Simulation summary

[r2SCAN on HSE06 geometries] β-silicon nitride, germanium replacing nitrogen, charge 0, spin 1/2, on the N site with 3 Si at a mean 1.73 Å, about C3h symmetry, nucleus: N with 3 Si at 1.76 Å, 2.84 Å from the atom with the most spin, mean of 2 alike (remark: this charge is never the stable one; in a test radical the isotropic part was over 25% off the all-electron value): isotropic ¹⁴N hyperfine coupling a = 24.6 MHz, axial ¹⁴N hyperfine coupling b (A∥ = a + 2b) = 4.91 MHz
[ωB97M-V without VV10//ωB97X-D3(BJ)] gaseous Ti(iPr)(OMe)3, name: isopropyltrimethoxotitanium (remark: not checked against measurements): mean static electronic polarizability = 19.7 Å³
[PBEsol on r2SCAN+rVV10 geometries] Bi-doped, O-deficient anatase TiO2 (2 Bi_Ti + 1 V_O in 12 f.u.), minimum-energy configuration among those examined, symmetry P1, at zero applied stress, ideal anatase axes ordered a ≤ b (remark: not checked against measurements; the anatase cell is partly reconstructed): mean Born effective charge of O along a = -2.84 e, mean Born effective charge of O along b = -2.94 e, mean Born effective charge of O along c = -2.68 e
[ωB97X-D3(BJ)] gas-phase reaction SiCl(CH3)3 + HOSiH2OSiH2OH → Si(CH3)3(OSiH2OSiH2OH) + HCl, second reactant: a molecular model of a pair of neighbouring silanols; surface modeled: silica: activation entropy at 298 K and 1 bar (from separated reactants, singlet path) = -201.9 J/(mol K), zero-point contribution to the activation enthalpy (from separated reactants, singlet path) = 8.0 kJ/mol
[harmonic transition-state theory on optB88-vdW//rev-vdW-DF2] the reaction MoO2I2* → MoOI2* + O* on Si-terminated tetragonal MoSi2(112) (remark: the same calculation in rev-vdW-DF2 missed its lab check on barriers; the surface itself rearranges): log10 of the forward rate constant in s⁻¹ (200 °C) = 11.2, log10 of the forward rate constant in s⁻¹ (300 °C) = 11.5, log10 of the forward rate constant in s⁻¹ (400 °C) = 11.6, log10 of the backward rate constant in s⁻¹ (300 °C, per site at unit coverages) = 5.9, log10 of the reaction probability per collision from the gas (300 °C) = 0.0
[r2SCAN-D4//ωB97X-D3(BJ)] gaseous Ga(Me-amd), name: (N,N'-dimethylacetamidinato)gallium (remark: not checked against measurements; the ion is at best metastable): anion vertical detachment energy (the anion is rearranged) = 0.41 eV
[r2SCAN+rVV10] amorphous SiOCN with 11 at.% H (Si40O40N18C10H14 model), reaction Si-N + H2O → Si-OH + H-N of one molecule with one Si-N bond, at one 1.73 Å bond picked for a low transition state, with the attacked Si bonded to 2 O, 1 N and 1 C, and the leaving N to 3 Si at angles of 107° and 135° to the bond, in the product (remark: the glass is a bond-switching model; the attacked bond doesn't fully break): Bader charge of the attacked Si = 3.11 e, Bader charge of the leaving N = -1.99 e, Bader charge of the molecule's O = -1.40 e, Bader charge of the transferred H = 0.45 e
[RPBE//r2SCAN+rVV10] (100) silicon with a 2×1 dimer reconstruction and every dimer atom singly F-terminated, etch step (*Ge)2(*SiF)SiF + HF(g) → (*Ge)(*SiF)SiF2 + *GeH (HF breaking the Si-Ge back bond; Ge in place of two of the site's Si neighbours), 1.18 nm² supercell (remark: not checked against measurements): adsorption energy before reaction (negative if bound) = 0.00 eV, reaction energy (from the separated reactants to the product) = -0.15 eV
[r2SCAN] polar o-phase of HfO2 (Pca2_1) with Si substituting 6.25% of the cations and 1.56% of the O sites left vacant without charge compensation, zero stress, single Hf30Si2O63 SQS, homogeneous polarization switching via the tetragonal phase (remark: not checked against measurements; the tetragonal structure is distorted): switching barrier = 47.9 meV per formula unit, energy of the reversed state relative to the start, with the dopants left in place = 18.3 meV per formula unit, spontaneous polarization (half the charge switched along c) = 42.1 μC/cm²
[PBEsol] bixbyite indium oxide [Ia-3, #206], aluminum in an interstitial position, in the q = +3 charge state: distance from Al to O (the 2 nearest O) = 1.75 Å, stretching force constant between Al and O (the 2 nearest O) = 16.6 eV/Å², distance from Al to O (the 3rd to 4th nearest O) = 1.79 Å, stretching force constant between Al and O (the 3rd to 4th nearest O) = 12.7 eV/Å², distance from Al to In (the nearest In) = 2.71 Å, stretching force constant between Al and In (the nearest In) = 6.1 eV/Å²
[RPBE//rev-vdW-DF2] dissociation of adsorbed SiHN(CH3)2 into adsorbed SiN(CH3)2 and H on Mo(321) (remark: not checked against measurements): reaction energy (each species adsorbed separately) = -0.64 eV
[HSE06 on r2SCAN geometries] am-InGaZnO4, O atom (bonded to 1 In and 3 Zn; 2.83 Å from the defect) at an O vacancy holding one H (charge +1; as H on metal; the missing O was bonded to 3 In; nearest metals In at 2.0 Å, In at 2.1 Å, In at 2.3 Å, Zn at 3.1 Å and In at 3.1 Å) (remark: such values missed their lab check; a learned potential made the glass): quadrupole coupling C_Q of ¹⁷O = -1.26 MHz
[LAK ΔSCF on r2SCAN geometries] amorphous gallium-zinc oxide (1:5 Ga:Zn), Zn atom (with a share of the trapped electrons; neighbours O at 1.92 and 2.00 Å; nearest metal Ga at 2.34 Å; 4.21 Å from the defect) at an O vacancy holding one H (charge -1; as H on metal; the missing O was bonded to 2 Ga and 1 Zn; nearest metals Ga at 1.7 Å, Zn at 1.8 Å, Ga at 2.5 Å, Zn at 3.1 Å and Zn at 3.3 Å) (remark: not checked against measurements; a learned potential made the glass; metals trap two of the electrons, and in HSE06 such forms are almost never as stable as charge +1; without the cell's charged background, about 0.2 eV higher per unit of positive charge): core-level Zn 2p binding-energy shift (relative to its element's mean in the defect-free film) = 0.59 eV
[ωB97M-V/SMD//B3LYP-D4] aqueous cleavage of the Si-N bond of Si(OH)3-NH2 (a cluster model of silicon nitride) by NH2OH (by its O), microsolvated by 3 extra waters, 1 mol/L etchant, associative route (remark: this method missed its lab check; the change with temperature is unreliable; ωB97M-V's Si-N barriers are far below those from measured etch rates): Gibbs energy barrier at 80 °C (largest rise from the reactants or any minimum reached first) = 61.9 kJ/mol, log10 of the Eyring rate per bond in s⁻¹ (80 °C, 1 mol/L of etchant) = 3.7
[transition-state theory on ωB97M-V//r2SCAN+rVV10] amorphous SiO2 surface bearing 4.1 OH groups per nm², reaction O-[C4H12NSi]* + HfCp(NMe2)3 → O-Hf(C5H5)(NMe2)2* + [C4H12NSi]NMe2 (HfCp(NMe2)3 = (cyclopentadienyl)tris(dimethylamido)hafnium) at a full inhibitor layer of bis(dimethylamino)dimethylsilane (bound by SiMe2(NMe2)2 + H* → SiC4H12N* + C2H7N; 2.1 per nm²), less one molecule per cell,, lateral cell area 1.45 nm², under 10 Pa of gas (remark: not checked against measurements; one patch of a glass that a learned potential made; the reference layer relaxed to a lower form; the slab has a lower form; with estimated vibrations): log10 of the net rate per site in s⁻¹, ignoring competing reactions (150 °C) = -15.6, log10 of the net rate per site in s⁻¹, ignoring competing reactions (250 °C) = -13.2, log10 of the net rate per site in s⁻¹, ignoring competing reactions (350 °C) = -11.5
[RPBE] Cu [Fm-3m], B migration by the interstitial mechanism, path: the lowest for long-range travel (remark: the same calculation in PBEsol missed its lab check): migration volume (positive if pressure raises the barrier) = 1.9 Å³, slope of the migration barrier with tensile biaxial strain in the (111) plane (minimum over orientations) = -111 meV/%, slope of the migration barrier with tensile biaxial strain in the (111) plane (maximum over orientations) = 73 meV/%, slope of the migration barrier with tensile strain under uniaxial stress along [100] (minimum over orientations) = -23 meV/%, slope of the migration barrier with tensile strain under uniaxial stress along [100] (maximum over orientations) = 37 meV/%